Simulation summary

Task: estimate the PBEsol+D3 result for Cd₂ZnMg₃Te₆ (space group P31m) (remark: doubtful: it includes the strain energy of another functional's geometry).
Answer: enthalpy of mixing ΔH_mix from the P3m1 end members MgZnTe₂ and MgCdTe₂ -4.089 meV atom⁻¹